compound & system & theory & remark & result \\
\hline
a-InGaZnO$_{4}$ at a low density of 5.24 g/cm³ & In atom (bonded to 5 O; 3.37 Å from the defect) at an O vacancy (charge +2; the missing O was bonded to 3 In and 1 Zn; nearest metals In at 2.4 Å, In at 2.6 Å, Zn at 2.8 Å, In at 3.2 Å and Zn at 3.3 Å) & HSE06 on r2SCAN geometries & such values missed their lab check, which had only other elements; a learned potential made the glass; includes a lasting rearrangement of the glass & ¹¹⁵In nuclear quadrupole coupling constant (C_Q) 114 MHz \\
amorphous InGaZnO_x (In/Ga/Zn molar ratio 3/1/2) & In atom (bonded to 5 O; to 6 O without the defect; 2.46 Å from the defect) at an O vacancy holding one H (charge +1; as H on metal; the missing O was bonded to 3 In and 1 Zn; nearest metals Zn at 1.7 Å, In at 2.2 Å, In at 2.5 Å, In at 2.6 Å and In at 3.4 Å) & LAK on r2SCAN geometries & such values missed their lab check, which had only other elements; a learned potential made the glass; includes a lasting rearrangement of the glass & ¹¹⁵In nuclear quadrupole coupling constant (C_Q) 196 MHz \\
amorphous indium-zinc oxide (5:1 In:Zn) & In atom (with a share of the trapped electrons; neighbours O at 2.19, 2.24, 2.27, 2.29 and 2.40 Å; nearest metal In at 2.99 Å; 2.01 Å from the defect) at an O vacancy (charge 0; the missing O was bonded to 4 In; nearest metals In at 1.8 Å, In at 2.0 Å, In at 2.8 Å, In at 2.8 Å and In at 3.7 Å) & LAK on r2SCAN geometries & such values missed their lab check, which had only other elements; a learned potential made the glass; the structure isn't a minimum in HSE06; it may ionize in a larger cell; includes a lasting rearrangement of the glass & ¹¹⁵In nuclear quadrupole coupling constant (C_Q) -213 MHz; asymmetry parameter of the nuclear quadrupole interaction 0.40 \\
amorphous indium-zinc oxide (2:1 In:Zn) & In atom (bonded to 6 O; 3.39 Å from the defect) at interstitial H (charge -1; as H on metal; nearest metals Zn at 1.7 Å, In at 1.8 Å, Zn at 3.0 Å, In at 3.2 Å and In at 3.3 Å) & HSE06 on r2SCAN geometries & such values missed their lab check, which had only other elements; a learned potential made the glass; usually not the lowest form at this charge & ¹¹⁵In nuclear quadrupole coupling constant (C_Q) 289 MHz \\
amorphous In-Ga-Zn oxide (In:Ga:Zn = 2:1:1) & In atom (with a share of the trapped electrons; neighbours O at 2.10, 2.19, 2.20 and 2.24 Å; nearest metal In at 2.99 Å; 2.86 Å from the defect) at interstitial H (charge -1; as a hydroxyl; nearest metals Ga at 2.3 Å, Zn at 2.5 Å, In at 2.7 Å, In at 2.8 Å and Zn at 2.8 Å) & HSE06 on r2SCAN geometries & such values missed their lab check, which had only other elements; a learned potential made the glass; it may ionize in a larger cell; metals trap two of the electrons, and in HSE06 such forms are almost never as stable as charge +1; includes a lasting rearrangement of the glass & ¹¹⁵In nuclear quadrupole coupling constant (C_Q) 142 MHz; asymmetry parameter of the nuclear quadrupole interaction 0.55 \\
amorphous InGaZnO_x (In/Ga/Zn molar ratio 10/1/1) & In atom (bonded to 5 O; 3.18 Å from the defect) at interstitial H (charge +1; as a hydroxyl; nearest metals In at 2.5 Å, In at 2.6 Å, In at 2.8 Å, In at 2.9 Å and In at 2.9 Å) & HSE06 on r2SCAN geometries & such values missed their lab check, which had only other elements; a learned potential made the glass; the structure isn't a minimum in HSE06; includes a lasting rearrangement of the glass & ¹¹⁵In nuclear quadrupole coupling constant (C_Q) 128 MHz \\
amorphous In-Ga-Zn oxide (In:Ga:Zn = 4:2:3) & In atom (with a share of the trapped electrons; neighbours O at 2.12, 2.13, 2.13 and 2.14 Å; nearest metal In at 2.89 Å; 2.88 Å from the defect) at interstitial H (charge -1; as a hydroxyl; nearest metals Zn at 2.4 Å, Zn at 2.4 Å, Ga at 2.5 Å, Zn at 2.6 Å and Ga at 2.8 Å) & DFT (r2SCAN) & such values missed their lab check, which had only other elements; a learned potential made the glass; it may ionize in a larger cell; metals trap two of the electrons, and in HSE06 such forms are almost never as stable as charge +1 & ¹¹⁵In nuclear quadrupole coupling constant (C_Q) 217 MHz; asymmetry parameter of the nuclear quadrupole interaction 0.57 \\
amorphous indium-gallium oxide (1:1 In:Ga) & In atom (neighbours O at 2.04, 2.07, 2.10, 2.16 and 2.27 Å; nearest metal In at 3.09 Å; 3.1 Å from the defect) at interstitial H (charge +1; as a hydroxyl; nearest metals Ga at 2.4 Å, In at 2.7 Å, Ga at 2.8 Å, In at 2.9 Å and In at 3.1 Å) & HSE06 on r2SCAN geometries & such values missed their lab check, which had only other elements; a learned potential made the glass; includes a lasting rearrangement of the glass & ¹¹⁵In nuclear quadrupole coupling constant (C_Q) -335 MHz; asymmetry parameter of the nuclear quadrupole interaction 0.45 \\
am-In$_{2}$O$_{3}$ & In atom (bonded to 4 O; 2.65 Å from the defect) at an O vacancy (charge 0; the missing O was bonded to 3 In; nearest metals In at 1.7 Å, In at 2.0 Å, In at 2.6 Å, In at 3.8 Å and In at 3.8 Å) & HSE06 on r2SCAN geometries & such values missed their lab check, which had only other elements; a learned potential made the glass; it may ionize in a larger cell & ¹¹⁵In nuclear quadrupole coupling constant (C_Q) 421 MHz \\
amorphous InGaZnO_x (In/Ga/Zn molar ratio 1/1/4) & In atom (bonded to 6 O; 2.77 Å from the defect) at interstitial H (charge -1; as a hydroxyl; nearest metals Ga at 2.5 Å, Zn at 2.7 Å, In at 2.8 Å, Ga at 3.4 Å and Zn at 3.6 Å) & DFT (r2SCAN) & such values missed their lab check, which had only other elements; a learned potential made the glass; metals trap two of the electrons, and in HSE06 such forms are almost never as stable as charge +1; includes a lasting rearrangement of the glass & ¹¹⁵In nuclear quadrupole coupling constant (C_Q) -209 MHz; asymmetry parameter of the nuclear quadrupole interaction 0.48 \\
amorphous InGaZnO_x (In/Ga/Zn molar ratio 2/2/1) & In atom (bonded to 6 O at 2.04 to 2.62 Å), defect-free, melt-quenched sample 6 & r2SCAN with semicore states & such values missed their lab check, which had only other elements; a learned potential made the glass & ¹¹⁵In nuclear quadrupole coupling constant (C_Q) 271 MHz \\
amorphous InGaZnO_x (In/Ga/Zn molar ratio 4/1/1) & In atom (bonded to 6 O; 3.65 Å from the defect) at an O vacancy holding one H (charge -1; as H on metal; the missing O was bonded to 2 In and 2 Ga; nearest metals Ga at 1.8 Å, Ga at 2.2 Å, In at 2.3 Å, In at 2.3 Å and Ga at 3.4 Å) & LAK on r2SCAN geometries & such values missed their lab check, which had only other elements; a learned potential made the glass; the structure isn't a minimum in HSE06; it may ionize in a larger cell; metals trap two of the electrons, and in HSE06 such forms are almost never as stable as charge +1; the sign means little, as η is near 1 & ¹¹⁵In nuclear quadrupole coupling constant (C_Q) 197 MHz \\